Simulation summary

bixbyite In2O3, substitutional selenium on the oxygen site, net spin moment: 1 μB for charge +3, 0 μB for charge +2, metastable defect configuration for charge +3 by DD-r2SCAN (remark: it has rearranged away from the named sites; one charge is never the lowest (negative U); the host itself traps this carrier about as well) -> transition level ε(3+/2+) measured from the VBM 0.42 eV, transition level ε(3+/2+) measured down from the CBM 3.10 eV
P-for-O substitution in a freestanding monolayer of BiOCl by r2SCAN+rVV10 with spin–orbit coupling (remark: such values missed their lab check) -> transition level ε(+/-) measured from the VBM 1.89 eV, transition level ε(+/-) measured down from the CBM 0.96 eV, absolute (+1/-1) transition level (vacuum level = 0) -5.85 eV
tetragonal SrTiO3 in I4/mcm, Co on Ti's site, net spin 3 μB at charge 0 and 4 μB at charge -1, in a metastable form at charge 0 by HSE06 (remark: depends on the cell's size; the host itself traps this carrier about as well; may include a distortion of the host itself) -> acceptor ionization energy (0/-) 0.61 eV, transition level ε(0/-) measured down from the CBM 2.74 eV
F_N in free-standing monolayer h-BN by dielectric-dependent range-separated hybrid r2SCAN (remark: a charge is only barely stable; such values missed their lab check) -> transition level ε(2+/+) measured from the VBM 1.18 eV, absolute (+2/+1) transition level (vacuum level = 0) -6.67 eV, transition level ε(+/0) measured from the VBM 1.31 eV, absolute (+1/0) transition level (vacuum level = 0) -6.54 eV
baddeleyite-type HfO2, silicon–vacancy defect pair (Si_{Hf}–V_{O}), on O bonded to 3 Hf at 2.08 Å on average, magnetization 0 μB per cell at charge -2 and 1 μB per cell at charge -3, not the lowest-energy form at charge -3 by HSE06 (remark: it has rearranged away from the named sites; one charge is never the lowest (negative U)) -> transition level ε(2-/3-) measured from the VBM 5.46 eV, transition level ε(2-/3-) measured down from the CBM 0.26 eV
interstitial Pd inside the layer in free-standing monolayer 2H-MoSe2 by r2SCAN+rVV10 (remark: the same atoms are lower as another defect; such values missed their lab check) -> acceptor ionization energy (0/-) 1.42 eV, transition level ε(0/-) measured down from the CBM 0.15 eV, absolute (0/-1) transition level (vacuum level = 0) -4.16 eV, transition level ε(-/2-) measured from the VBM 2.12 eV, transition level ε(-/2-) measured down from the CBM -0.55 eV, absolute (-1/-2) transition level (vacuum level = 0) -3.46 eV
Cu2O in Pn-3m, Na on Cu's site next to Zn on Cu's site, in its lowest form at each charge by HSEsol (remark: not checked against measurements) -> acceptor ionization energy (0/-) 1.82 eV, pressure coefficient of the (0/-1) transition level relative to the valence band maximum -7 meV/GPa, pressure coefficient of the (0/-1) transition level relative to the conduction band, as depth below the CBM 30 meV/GPa
β-Ga2O3 in C2/m, Au on Ga's site, on the Ga site with 6 O neighbours at a mean 2.00 Å, net spin 1 μB at charge +1 and 0 μB at charge 0 by HSE06 -> transition level ε(+/0) measured from the VBM 1.99 eV, donor ionization energy (+/0) 2.22 eV
Sn_ad on free-standing ML InSe by dielectric-dependent range-separated hybrid r2SCAN (remark: such values missed their lab check) -> transition level ε(2+/+) measured from the VBM 0.90 eV, transition level ε(2+/+) measured down from the CBM 2.28 eV, absolute (+2/+1) transition level (vacuum level = 0) -6.04 eV, transition level ε(+/0) measured from the VBM 1.99 eV, donor ionization energy (+/0) 1.19 eV, absolute (+1/0) transition level (vacuum level = 0) -4.96 eV
Ta3N5 in Cmcm, vanadium (V, which isn't a vacancy) on Ta's site, on the 8f site with 6 N neighbours at a mean 2.09 Å by r2SCAN with HSE06 band edges (remark: less sure for a partly filled d or f shell; a charge may not be stable; this method missed its lab check) -> acceptor ionization energy (0/-) 1.69 eV, transition level ε(0/-) measured down from the CBM 0.58 eV, transition level ε(-/2-) measured from the VBM 1.88 eV, transition level ε(-/2-) measured down from the CBM 0.39 eV
diamond cubic Si in Fd-3m, N on Si's site next to interstitial O, net spin 0 μB at charge +1 and 1 μB at charge 0 by r2SCAN (remark: this method missed its lab check) -> transition level ε(+/0) measured from the VBM 0.00 eV, donor ionization energy (+/0) 0.77 eV
HfZrO4 in Pc, tungsten–hydrogen defect pair (W_{Hf}–H_{i}), net spin moment: 2 μB for charge +1, 1 μB for charge 0, metastable defect configuration for charge 0 by HSE06 -> transition level ε(+/0) measured from the VBM 4.92 eV, donor ionization energy (+/0) 0.70 eV
CuAu-ordered GaAlAs2 in P-4m2, substitutional rhenium on the aluminum site, chemically ordered alloy by G₀W₀@r2SCAN + r2SCAN relaxation energies (remark: spin-orbit coupling matters here, and is left out; less sure for a partly filled d or f shell; a charge may not be stable; not converged with the cell's size; not checked against measurements) -> acceptor ionization energy (0/-) 1.87 eV
beta-Si3N4, oxygen–oxygen defect pair (O_{i}–O_{i}), net spin moment: 0 μB for charge 0, 1 μB for charge -1, metastable defect configuration for charge 0 by DD-r2SCAN -> acceptor ionization energy (0/-) 2.16 eV, transition level ε(0/-) measured down from the CBM 4.80 eV
2H-MoS2, substitutional rhenium on the molybdenum site, μ_tot(q = +1) = 0 μB, μ_tot(q = 0) = 1 μB by DD-r2SCAN (remark: probably too deep) -> transition level ε(+/0) measured from the VBM 0.97 eV, donor ionization energy (+/0) 0.40 eV
sinoite (Si2N2O), silicon vacancy, charge-state-specific ground-state geometry by HSE06 (remark: a doubtful state; not checked against measurements) -> transition level ε(+/0) measured from the VBM 1.23 eV, pressure coefficient of the (+1/0) transition level relative to the valence band maximum 3 meV/GPa, pressure coefficient of the (+1/0) transition level relative to the conduction band, as depth below the CBM 55 meV/GPa
alpha-GaN, scandium–vacancy defect pair (Sc_{Ga}–V_{N}), charge-state-specific ground-state geometry by DD-r2SCAN (remark: not checked against measurements) -> transition level ε(+/0) measured from the VBM 2.86 eV, pressure coefficient of the (+1/0) transition level relative to the valence band maximum -4 meV/GPa, pressure coefficient of the (+1/0) transition level relative to the conduction band, as depth below the CBM 41 meV/GPa
ferroelectric SrBi2Ta2O9, substitutional manganese on the strontium site by r2SCAN with HSE06 band edges (remark: less sure for a partly filled d or f shell; the carriers may be the host's own; a charge may not be stable; the host's gap is unsure; this method missed its lab check) -> transition level ε(4+/3+) measured from the VBM 0.49 eV, transition level ε(4+/3+) measured down from the CBM 3.27 eV
wurtzite AlN in P63mc, magnesium–yttrium defect pair (Mg_{Al}–Y_{Al}), charge-state-specific ground-state geometry by HSE06 (remark: not checked against measurements) -> transition level ε(+/0) measured from the VBM 0.09 eV, pressure coefficient of the (+1/0) transition level relative to the valence band maximum -3 meV/GPa, pressure coefficient of the (+1/0) transition level relative to the conduction band, as depth below the CBM 46 meV/GPa
Si2CN4 in Aea2, Gd on C's site by G₀W₀@r2SCAN + r2SCAN relaxation energies (remark: the host's gap may be too narrow; not converged with the cell's size; not checked against measurements; 4f levels left out) -> acceptor ionization energy (0/-) 3.20 eV
low quartz (SiO2), aluminum–carbon defect pair (Al_{Si}–C_{Si}), μ_tot(q = +1) = 2 μB, μ_tot(q = 0) = 1 μB by HSE06 -> transition level ε(+/0) measured from the VBM 0.47 eV, donor ionization energy (+/0) 7.35 eV
periclase (MgO), lithium–scandium defect pair (Li_{Mg}–Sc_{Mg}), charge-state-specific ground-state geometry by HSE06 (remark: not checked against measurements) -> transition level ε(+/0) measured from the VBM 0.02 eV, pressure coefficient of the (+1/0) transition level relative to the valence band maximum -9 meV/GPa, pressure coefficient of the (+1/0) transition level relative to the conduction band, as depth below the CBM 74 meV/GPa
MgZnSe2 in P-4m2, substitutional palladium on the magnesium site, chemically ordered alloy by r2SCAN+rVV10 with HSE06 band edges (remark: less sure for a partly filled d or f shell; the host's gap may be too narrow) -> transition level ε(+/0) measured from the VBM 0.80 eV, donor ionization energy (+/0) 2.15 eV, acceptor ionization energy (0/-) 1.73 eV, transition level ε(0/-) measured down from the CBM 1.21 eV
tetragonal BaTiO3 in P4mm, substitutional selenium on the oxygen site, Wyckoff 1b site, 2-fold coordinated by Ti, mean neighbour distance 2.05 Å by G₀W₀@r2SCAN + r2SCAN relaxation energies (remark: the perfect host is probably unstable at 0 K; the host's gap is unsure; not converged with the cell's size; not checked against measurements) -> transition level ε(4+/2+) measured from the VBM 0.99 eV